Calculations on HgSe$_2$S$_4$ (C2) with DFT-r2SCAN yield a mean atomic volume of 26 Å3/atom.

Calculations on a (11$\bar{2}$0) slab of Ga$_4$Fe$_9$Sc$_2$Si$_2$ (R$\bar{3}$m) with DFT-r2SCAN yield a surface energy per unit area of 2.0 J m-2.

Calculations on RuBi$_3$Sr$_2$O$_{12}$ (C2/m) with DFT-r2SCAN yield a shear modulus of elasticity of 38 GPa and a Young's modulus of 100 GPa.

With DFT-r2SCAN, we obtain for Ti$_5$Si$_4$ (P4$_1$2$_1$2) a bulk modulus B$_0$ of 151 GPa.

With r2SCAN+U, we obtain for Fe$_6$Ni$_3$TeO$_{15}$ (R3c) a formation energy from the elements of -1.5 eV per atom.

With DFT-r2SCAN, we obtain for Nb$_{12}$CrO$_{10}$ (P4/mmm) a maximum local magnetic moment of 3.06 μB, a net magnetization of 0.00 T, a magnitude of the spin polarization at the Fermi level of 0.00 % and a magnetic energy difference ΔE = E$_{other}$ − E$_{FM}$ (lowest-energy other order) of -7.1 meV per magnetic atom.

Calculations on WBe$_2$MgN$_4$ (I$\bar{4}$2m) with r2SCAN+rVV10 yield a shear modulus of elasticity of 91 GPa and a Young's modulus of 232 GPa.

Calculations on MnBe$_4$O$_5$ (R3m) with r2SCAN+U yield a total magnetic moment per atom of 0.0 μB per atom.

With r2SCAN+U, we obtain for RhFeO$_3$ (R3c) a maximum local magnetic moment of 3.88 μB, a net magnetization of 0.00 T and a magnetic energy difference ΔE = E$_{other}$ − E$_{FM}$ (lowest-energy other order) of -123 meV per magnetic atom.

With AFQMC on cohesion (against r2SCAN+rVV10), we obtain for RbLiCu2Cl4 (I222) an auxiliary-field quantum Monte Carlo correction to the cohesive energy of -0.07 eV per atom.

Calculations on Bi2SiTe5 (P-1) with r2SCAN+rVV10 yield a formation energy from the elements of -0.1 eV per atom.

Calculations on HfF$_4$ (P2$_1$/c) with r2SCAN+rVV10 yield a total magnetic moment per atom of 0.0 μB per atom.